Computed values

crystal	symmetry	case	theory	result
hexagonal Mg4 Nb2 Se9	P6$_{3}$/m, #176	-	TM	calculated bandgap energy 1.2 eV
rhombohedral Co3 Mo1 Si4	R3, #146	under biaxial strain of -1% in the (0001) plane	OFR2	DOS within ~0.2 eV of E$_{F}$ 0.726 states/eV per atom
hexagonal Fe6 Ga1 Ge1	P-6m2, #187	under biaxial strain of -3% in the (0001) plane	SCAN	magnetic moment 1.8 Bohr magnetons per atom
rhombohedral In4 Ni2 Pd1	R-3m, #166	-	SevenNet-0 (machine-learned potential)	K$_{0}$ 93 GPa